DFT results

formula	space group	functional	result
SrMg3Ge2	C2/m	r2SCAN meta-GGA	elastic modulus c46 -7.6 GPa
LiMn2(PO4)3	No. 2	r²SCAN+U	3d-projected electron count per Mn site in the occupied bands 4.7; mean energy of the filled manganese 3d states measured from the valence band edge -4.17 eV; 3p-projected electron count per P site in the occupied bands 1.0; mean energy of the filled phosphorus 3p states measured from the valence band edge -5.13 eV; 2p-projected electron count per O site in the occupied bands 5.0; mean energy of the filled oxygen 2p states measured from the valence band edge -2.90 eV